Calculated properties

Calculations on CaTi2O5 (space group Pmmn) with BEEF-vdW yield an enthalpy of formation of -3.2 eV per atom.
Calculations on Rb2ZrClI5 (space group I4mm) with r²SCAN+rVV10+SOC yield an enthalpy of formation of -1.8 eV per atom.
Calculations on ZrNiCuAl (space group P-6m2) with SevenNet-l3i5 (machine-learned potential) yield an enthalpy of formation of -0.5 eV per atom.
With MACE-MPA-0 (machine-learned potential), we obtain for Ba2CuO3 (space group Immm) an enthalpy of formation of -2.1 eV per atom.